DFT results

With r2SCAN, we obtain for KLiTe (space group P4/nmm, no. 129) a magnetic moment of 0.00 Bohr magnetons per atom.